First-principles data

the reaction NH2* → NH* + H* on Ir(111) precovered with 5.8 NH per nm², 1.03 nm² cell by harmonic transition-state theory on RPBE//rev-vdW-DF2 → log10(k_1/s⁻¹), forward step, T = 200 °C 0.9, log10(k_1/s⁻¹), forward step, T = 300 °C 3.1, log10(k_1/s⁻¹), forward step, T = 400 °C 4.6, log10(k_rev/s⁻¹) at 300 °C, per site at unit coverages 3.0